DFT results

With HSE06 on r2SCAN geometries, we obtain for 4H-SiC (P63mc) with Mg on 2.78% of the Si sites (1.3×10²¹ cm⁻³) (periodic array of neutral dopants, site beside 4 C (quasi-cubic), at the undoped r2SCAN lattice, site symmetry 3m, no spin-orbit coupling) (remark: not checked against measurements; another form is close in energy, and other methods may prefer it; the valence band edge is ill-defined) a shift of the lowest minority-spin VBM-derived level upon doping of -0.124 eV, a VBM spectral weight in the lowest of its split levels (minority spin) of 78 %, a doping-induced shift of the second-lowest level of the split valence band edge (minority spin) of 1.207 eV and a minority-spin spectral weight of the second-lowest VBM sublevel of 19 %.